First-principles data

hybrid DFT (HSE06) run on strontium yttrium copper selenide (SrYCuSe3) in Cmcm finished: atomic volume = 24.6 A^3/atom
MACE-MPA-0 (machine-learned potential) run on SrH2SnO2BrCl in Cm finished: softest optical mode frequency at q = 0 (negative if unstable) = 57.26 1/cm
BEEF-vdW run on rubidium sodium phosphide (RbNa2P) in R-3m finished: c44 = 5.97 GPa, νH = 0.214, longitudinal sound velocity vl (polycrystalline) = 3.535 km/s, isotropic aggregate VS = 2.133 km/s, elastic Debye temperature θD = 222.5 K
r2SCANh run on marcasite-type FeSe2 in Pnnm, +1% biaxial strain in the (010) plane finished: calculated smallest valence-to-conduction band gap at the same k-point = 2.026 eV
DFT (r2SCAN) run on RuPtGa2 intermetallic in P4/mmm (remark: doubtful) finished: Fermi velocity averaged over the Fermi surface = 5.876 10⁵ m/s
DFT-PBEsol run on indium gallium aluminum phosphide (In2GaAlP4) in Pm (remark: doubtful) finished: static dielectric constant ε0 = 12.9
DFT-PBEsol run on SnGeSi4 in P3m1, 1 GPa finished: atomic volume = 22.4 A^3/atom
hybrid DFT (HSE06) run on titanium tungsten chromium carbide (TiWCrC3) in P3m1, using the TiWTaC3 cell parameters finished: DOS within ~0.2 eV of EF = 0.196 states/eV per atom, DOS spin polarization near EF = 23.73 %, largest single-site spin moment (m_max) = 2.604 μB
PET-OMAD-S (machine-learned potential) run on hafnium gallium carbide (Hf2GaC) in P63/mmc finished: bulk modulus K = 132 GPa
GAM run on YNaOS in R-3m finished: conduction-band effective mass = 0.43 m0
DFT (LDA) run on magnesium hafnium boride (MgHf2B6) in P6/mmm finished: DOS within ~0.2 eV of EF = 0.158 states/eV per atom
PET-OMAD-S (machine-learned potential) run on L21 TiAu2In finished: softest optical mode frequency at q = 0 (negative if unstable) = 82.64 1/cm
PET-MAD-S 1.6+D3(BJ) (machine-learned potential) run on MgY2Te4 in R-3m finished: c44 = 11.57 GPa, νH = 0.246
DFT-PBEsol run on bismuth tin oxide (Bi12SnO20) in I23, ε_[111] = -2.4%, uniaxial finished: elastic strain energy = 2.021 meV per atom, tension-positive uniaxial stress = -1.665 GPa
DFT (r2SCAN) run on barium silver silicide (BaAg2Si2) in I4/mmm (remark: without LO-TO splitting) finished: highest Γ-point phonon frequency = 359 1/cm
PBEsol+U run on MgZnGeS4 in I-4, [110] axis strained by +2.4%, remaining dimensions unchanged finished: calculated VBM–CBM gap = 2.28 eV
hybrid DFT (HSE06) run on hafnium zirconium titanium nitride (Hf2ZrTiN4) in P4mm finished: DOS within ~0.2 eV of EF = 0.313 states/eV per atom
hybrid DFT (HSE06) run on SrLaAg2Ga2 intermetallic in P-3m1 (remark: doubtful: it relaxed to a cell whose proportions differ from the given one's by over 8%) finished: DOS within ~0.2 eV of EF = 0.675 states/eV per atom, GH = 19.77 GPa, polycrystalline Young's modulus (Hill) = 51.79 GPa, c11 = 90.94 GPa, c12 = 44.11 GPa, c13 = 26.09 GPa
SevenNet-0 (machine-learned potential) run on TiGe2 in I4/mmm, on the lattice of WGe2 (remark: without LO-TO splitting) finished: highest Γ-point phonon frequency = 186 1/cm
DFT (r2SCAN) run on gold tin bismuth antimonide (Au3Sn6BiSb2) in C2/m, ε_[001] = -1.5%, uniaxial finished: DOS within ~0.4 eV of EF = 0.430 states/eV per atom
N12 run on silver thallium tantalum oxide (AgTl2TaO4) in Cm (remark: doubtful) finished: hole conductivity effective mass (directional harmonic mean) = 1.652 m0
PET-OMat-S (machine-learned potential) run on LaCo2PbSi in I4mm finished: softest optical mode frequency at q = 0 (negative if unstable) = 100.5 1/cm
rVV10 run on B2Cl3I3 in Pm, 3 GPa finished: softest optical mode frequency at q = 0 (negative if unstable) = 38.68 1/cm
evGW0@PBEsol run on magnesium zinc oxide (Mg2ZnO3) in I4/mmm, ε_[110] = +1.2%, uniaxial finished: calculated smallest valence-to-conduction band gap at the same k-point = 5.614 eV